DFT results

Q: What does r2SCAN+rVV10 give for a sheet of SnPS3 (R-3) (2 layers)?
A: The conduction band minimum below the vacuum level is 4.08 eV.

Task: estimate the PBE+D3 result for a neutral Ge-on-Si antisite (site 3 of 4) in Si2CGe (R3m) (32-atom cell).
Answer: mean density of states in a window of roughly ±0.4 eV centred on EF 0.158 states/eV per atom

Task: estimate the HSE06@PBE result for a neutral Zr vacancy in HfZrO4 (P-4m2) (24-atom cell).
Answer: theoretical largest gap near EF 3.455 eV, theoretical gap between the highest occupied and lowest unoccupied levels 1.541 eV, M_tot per cell 4 μB and largest atomic spin magnetic moment 0.416 μB

Experimentally, NbLiO3 (R3c) has an electron affinity of 1.5 eV.
Task: estimate the PBEsol result for the (11-20) ferroelectric NbLiO3 surface (R3c, #161) (10.3 Å film).
Answer: conduction band minimum below the vacuum level 3.86 eV

Task: estimate the LDA result for Y2ClF (R3m, #160) (remark: doubtful: it includes the strain energy of another functional's geometry).
Answer: formation energy per atom -2.22 eV atom⁻¹

Q: What does PBE give for the Va_{Ge}[0] defect (site 3 of 3) in ordered Ge0.375Si0.625 (Cm, #8) (32-atom cell)?
A: The average outward displacement of the defect's nearest neighbors is -0.272 Å and the largest host-atom relaxation distance is 0.327 Å.

Task: estimate the PBE result for the Va_{N}[0] defect (site 3 of 5) in AlSc3YN5 (R3m, #160) (30-atom cell, from the pure elements) (remark: doubtful).
Answer: defect formation energy 2.66 eV

Q: What does PBEsol give for a (0001) slab of WSi2 (about 9 Å thick)?
A: The cell parameter a is 4.583 Å, the b lattice parameter is 7.937 Å, the mean nearest-neighbor separation is 2.485 Å and the distance between the outermost atomic planes is 6.739 Å.

Q: What does PBEsol give for CuZrSi2 (P4/nmm, #129)?
A: The cell parameter a is 3.677 Å, the lattice parameter c is 8.938 Å, the mass per unit volume is 5.796 g/cm³, the mean nearest-neighbor separation is 2.528 Å and the min. internuclear distance is 2.390 Å.

Task: estimate the r2SCAN result for the (11-20) Al2NP surface (R3m, #160) (5.2 Å film) (remark: doubtful: it includes the strain energy of another functional's geometry).
Answer: surface energy γ 0.88 J/m2

Task: estimate the LDA result for the (010) surface of Li2TaNbN4 (C2/m) (7.6 Å film).
Answer: mean nearest-neighbor separation 2.012 Å, extent of the slab's atomic coordinates along the surface normal 6.064 Å and min. internuclear distance 1.935 Å

Task: estimate the revPBE+U result for the (110) zinc-blende CuBr surface (11.8 Å film) (remark: doubtful: the cells may differ in a second way, such as a distortion that only some of them made, so their differences needn't come from the stated change).
Answer: conduction band minimum below the vacuum level 3.87 eV

Experiment gives undoped CdP2 (phase not stated) a band gap of 2.02 eV.
Q: What does r2SCAN give for Ag substituting for Cd in CdP2 (I4122) (25% Ag)?
A: The theoretical largest gap near EF is 0.823 eV and the theoretical gap between the highest occupied and lowest unoccupied levels is 0.000 eV.

Q: What does PBE give for the (110) surface of MoCoSi (F-43m) (7.8 Å film)?
A: The work function is 4.47 eV.

Q: What does PBEsol give for the (100) Au3Pd2 surface (C2/m, #12) (4.0 Å film)?
A: The work function is 5.19 eV.

Q: What does PBE0 give for NbTaY2O7N (P1, #1) (close pair)?
A: The theoretical largest gap near EF is 3.959 eV and the theoretical gap between the highest occupied and lowest unoccupied levels is 3.959 eV.

Q: What does SevenNet-0 (machine-learned potential) give for W2MoSi6 (Immm)?
A: The isotropic shear modulus μ (Hill approximation) is 61.08 GPa, the polycrystalline Young's modulus (Hill) is 167.4 GPa, the polycrystalline Poisson's ratio ν (Hill average) is 0.371, the longitudinal sound speed in the polycrystalline material is 5.904 km s⁻¹, the polycrystalline shear wave velocity is 2.677 km s⁻¹ and the Debye temperature (elastic) is 375.7 K.

Q: What does vdW-DF-C09 give for a 2D slab of VInSe4 (Pmn2_1, #31) (1 layer) (remark: doubtful)?
A: The work function is 5.49 eV.

Q: What does PBE give for the Y_{La} defect in CaC2-type LaC2 (1 in 8)?
A: The energy of substitution is 0.09 eV.

Q: What does r2SCAN+rVV10 give for the Bi_{Se} defect (site 1 of 2) in ordered PtS0.5SeTe0.5 (Pm, #6) (25% Bi)?
A: The mean density of states in a window of roughly ±0.4 eV centred on EF is 0.224 states/eV per atom.

Task: estimate the r2SCAN+D3(BJ) result for HfCl4 (P2/c, #13).
Answer: average distance from Hf to its 6 nearest neighbors 2.468 Å

Task: estimate the LDA result for the (100) ordered Ga0.8Al0.2P surface (I-4m2, #119) (7.8 Å film).
Answer: ionization potential (IP) 5.62 eV

Q: What does SevenNet-0 (machine-learned potential) give for the (11-20) surface of NiAs-type IrSn (P63/mmc) (6.1 Å film)?
A: The surface energy γ is 1.29 J/m2.

Q: What does PBEsol give for the (010) orthorhombic InAgS2 surface (8.2 Å film)?
A: The conduction band minimum below the vacuum level is 4.62 eV.